We ran MACE-MPA-0+D3(BJ) (machine-learned potential) on Ga4TeSSe2 (P3m1) and found that its K_0 is 32 GPa.
When Mn3Fe4 (R-3m, rhombohedral) is calculated with MEAM (force field), the K_0 is 150 GPa.
We ran SevenNet-0 (machine-learned potential) on InGaAl2Sb4 (I-42m) and found that its K_0 is 43 GPa.
We ran EAM (force field) on Pt12Pd2Au (C2/m) and found that its K_0 is 262 GPa.
We ran GGA-PBEsol on SrBiSbO6 (P312, trigonal) and found that its K_0 is 88 GPa.
We ran GGA-PBEsol on ScGaYAlN4 (Pm, monoclinic) and found that its K_0 is 149 GPa.
When CuAu-ordered Ga2AsP is calculated with GFN1-xTB (tight binding), the K_0 is 63 GPa.
We ran PET-MAD-S 1.6 (machine-learned potential) on Li4MgHg2Ge (R3m, rhombohedral) and found that its K_0 is 40 GPa.
When HfZrN2 (P4/mmm, tetragonal) is calculated with GGA-PBE, the K_0 is 260 GPa.
We ran GGA-PBEsol on CrHf2CN2 (P3m1) and found that its K_0 is 252 GPa.
When Mg2SnSiO6 (R3, rhombohedral) is calculated with GGA-PBE, the K_0 is 157 GPa.
We ran GFN1-xTB (tight binding) on In2PAs (Pmn2_1, orthorhombic) and found that its K_0 is 60 GPa.